| Compound | Theory | Remark | Result |
|---|---|---|---|
| 2D heterostructure HfSeS/antimonene | r2SCAN+rVV10 with HSE06 band edges | - | conduction-band edge of HfSeS above that of antimonene -1.18 eV |
| Fm-3m Xe(100) on R-3m CuGaO2(01-12) | r2SCAN+rVV10 | - | work of separation 0.232 J/m²; d_min (film–substrate) 3.49 Å; interface dipole potential -0.332 eV |
| orthorhombic platinum digermanide (010)/inverse perovskite Ti3AlN (100) | r2SCAN+rVV10 | - | work of separation 2.70 J/m²; d_min (film–substrate) 2.61 Å; ΔΦ (PtGe2 relative to Ti3AlN) 0.590 eV |
| orthorhombic Pd3Te2 (010)/cubic boron arsenide (110) | r2SCAN+rVV10 | - | d_min (film–substrate) 2.14 Å; interface dipole potential -0.380 eV |
| tantalum (110)/bixbyite-type scandium oxide (110) stack | r2SCAN+rVV10 | - | metal–substrate distance 1.94 Å |
| cubic V3Ge (110) deposited on hexagonal beryllium oxide (11-20) | r2SCAN+rVV10 with HSE06 band edges | this method failed a lab check: a barrier's change between two metals on one substrate | barrier height Φ_Bn 4.63 eV; barrier height Φ_Bp 4.97 eV |
| ZrSi on AlSb(001) | r²SCAN | - | specific interface energy γ_i 1.09 J/m² |
| I41/amd ZrSiO4(100) on Fm-3m Tl2PtCl6(111) | r2SCAN+rVV10 with HSE06 band edges | - | valence-band edge of ZrSiO4 above that of Tl2PtCl6 -1.22 eV; conduction-band edge of ZrSiO4 above that of Tl2PtCl6 2.71 eV |
| cubic copper(I) chloride (110)/orthorhombic dicalcium silicide (011) | r2SCAN+rVV10 | - | work of separation 1.73 J/m²; d_min (film–substrate) 2.23 Å; interface dipole potential 1.48 eV |
| P-421m BaTe3(001) on I-4 Cu2ZnSnS4(001) | r2SCAN+rVV10 | - | work of separation 0.601 J/m²; d_min (film–substrate) 2.42 Å; interface dipole potential 0.475 eV |
| face-centered cubic platinum (100)/α-B6O (0001), lattice match 3 | r2SCAN+rVV10 | this method failed a lab check: work of separation | work of separation 4.61 J/m² |
| P42/mnm GeO2(110) on Ima2 Ba2In2O5(100) | r2SCAN+rVV10 with HSE06 band edges | - | valence-band edge of GeO2 above that of Ba2In2O5 -3.00 eV; conduction-band edge of GeO2 above that of Ba2In2O5 -1.43 eV |
| Fd-3m C(110) on P3121 GeO2(01-11), fit 2 | r2SCAN+rVV10 | - | d_min (film–substrate) 1.40 Å |
| face-centered cubic gold (100)/tetragonal Sr3Ti2O7 (001) | r2SCAN+rVV10 | - | d_min (film–substrate) 2.36 Å; interface dipole potential 2.14 eV |
| orthorhombic AuSn4 (010)/hexagonal cadmium sulfide (10-10) | r2SCAN+rVV10 | - | d_min (film–substrate) 2.62 Å; interface dipole potential -0.537 eV |
| CrSi2-type niobium digermanide (10-11) deposited on polar orthorhombic zirconia (100) | r2SCAN+rVV10 with HSE06 band edges | this method failed a lab check: a barrier's change between two metals on one substrate | barrier height Φ_Bn 1.82 eV; barrier height Φ_Bp 3.68 eV |